| Crystal | Space group | Theory | Result |
|---|---|---|---|
| Y2FeCo3 | P63/mmc, #194 | r2SCAN | spectral width of the indefinite-permittivity range 0.00 eV; mean imaginary part of the interband dielectric function from 800 to 2500 nm 42 |
| V2OF7 | Pc, #7 | r²SCAN+U+rVV10 | electron DOS effective mass 12 m0; NC (300 K) 1.1e+21 cm^-3; energy offset of the next same-spin conduction band 0.00 eV; separation between Ec↑ and Ec↓ 0.19 eV; effective hole mass 29 m0; valence-band density-of-states effective mass 17 m0 |
| MgMn2SnO6 | R3 | HSE06 | computed energy gap 1.61 eV |
| Cs2CoBr2F2 | C2/m, #12 | r²SCAN+U+rVV10 | average spin moment ms per Co site including the moments it induces 3 Bohr magnetons |
| Ba2PdCuBi2 | P-6m2, #187 | r²SCAN+rVV10 | reflectance dip wavelength 430 nm; reflectance at the dip minimum 28 % |
| Rb3K2InBr6 | C2/m, #12 | r²SCAN+rVV10 | computed Eg^dir 3.50 eV |
| Sc2Pd6Al | R-3m | r2SCAN | mean imaginary part of the interband dielectric function from 800 to 2500 nm 23 |
| NaCeSe2 | R-3m, #166 | r²SCAN+rVV10 shifted to the HSE06 gap | n⊥c (λ = 589 nm) 2.28; refractive index along the c axis at 589 nm 2.15 |
| Rb5AgO2(CO3) | Pmm2, #25 | r²SCAN+rVV10 | energy above the convex hull 57 meV/atom; cohesion energy 3.88 eV/atom; density 3.63 g/cm3 |
| Pd7SnSb2As2 | I4/mmm, #139 | HSE06 | computed energy gap 0.00 eV |
| MnFe5(PO4)6 | P1 | r²SCAN+U | stiffness coefficient c44 52.8 GPa; stiffness coefficient c55 43.2 GPa; stiffness coefficient c66 42.5 GPa; stiffness coefficient c14 1.2 GPa; stiffness coefficient c15 -14.5 GPa; stiffness coefficient c16 6.4 GPa |
| C21H16O2S | P1, #1 | r²SCAN+rVV10 | NN C–H separation 1.08 Å; NN C–O separation 1.21 Å; dNN(C–C) 1.38 Å; NN C–S separation 1.77 Å |
| CaLa9Cr5Ti5O30 | P1, #1 | HSE06 | highest Cr on-site moment magnitude within atom-centered spheres 2.40 Bohr magnetons; highest Ti on-site moment magnitude within atom-centered spheres 0.64 Bohr magnetons |
| La3Y3Al22 | Cm, #8 | r2SCAN | bulk modulus B 77 GPa |
| Li6AmO6 | R-3m, #166 | r2SCAN | size of the spin moment per americium atom with spin-orbit interaction included 2.97 Bohr magnetons |
| C8H5CrNO3 | P21/c, #14 | r²SCAN+rVV10 | electron DOS effective mass 6.7 m0; NC (300 K) 4.3e+20 cm^-3; E_CB2 − E_CB1 0.00 eV; valence-band density-of-states effective mass 34 m0; 300 K effective density of valence-band states NV 4.9e+21 cm^-3; energy offset between the first and second valence bands 0.00 eV |
| V3SiS6 | P63/mcm, #193 | r²SCAN shifted to the HSE06 gap | computed absorption threshold measured from the band-gap energy 0.08 eV; E_onset (direct absorption, α = 10/μm) 0.95 eV; direct absorption coefficient at 589 nm 34 per μm; photovoltaic efficiency limit of a 0.5 μm film from direct optical transitions 25.3 % |
| Ca3PtGe3 | C2/m, #12 | r2SCAN | partial DOS of Ca 3d states at EF per eV and Ca atom 0.20; partial DOS of Pt 5d states at EF per eV and Pt atom 0.26; partial DOS of Ge 4s states at EF per eV and Ge atom 0.016; partial DOS of Ge 4p states at EF per eV and Ge atom 0.28 |
| Ca2MgZn4Si3 | P-4m2, #115 | r2SCAN | ħω_p (intraband, unscreened) 3.80 eV; minimum Drude plasma frequency over polarization directions 1.49 eV; lowest bulk plasmon energy 13.79 eV; αs (opaque sample) 48 %; visible light transmittance of a 10 nm film 21 %; spectral width of the indefinite-permittivity range 0.62 eV |
| La4Ga2N | I4/mmm, #139 | r2SCAN | real part of the dielectric function at 633 nm -0.41; absorptive part ε2 of the complex permittivity for 633 nm light 15 |
| Li3HoSb2 | P-3m1, #164 | r2SCAN | interband part of Im ε(ω) at a photon energy of 0.5 eV 0.07; interband part of Im ε(ω) at a photon energy of 0.75 eV 0.01; interband part of Im ε(ω) at a photon energy of 1 eV 0.01; interband part of Im ε(ω) at a photon energy of 1.25 eV 3.3; interband part of Im ε(ω) at a photon energy of 1.5 eV 6.1; interband part of Im ε(ω) at a photon energy of 2 eV 16 |
| Sc6Co2Ge | Immm, #71 | r2SCAN | interband part of Im ε(ω) at a photon energy of 0.5 eV 49; interband part of Im ε(ω) at a photon energy of 0.75 eV 45; interband part of Im ε(ω) at a photon energy of 1 eV 37; interband part of Im ε(ω) at a photon energy of 1.25 eV 29; interband part of Im ε(ω) at a photon energy of 1.5 eV 27; interband part of Im ε(ω) at a photon energy of 2 eV 21 |
| Ca2PdCl8 | C2/m | r²SCAN+rVV10 | NN Pd–Cl separation 2.32 Å; NN Ca–Cl separation 2.60 Å |
| YPdSi3 | P2/m, #10 | r2SCAN | real part of the dielectric function at 633 nm 5.0; absorptive part ε2 of the complex permittivity for 633 nm light 18 |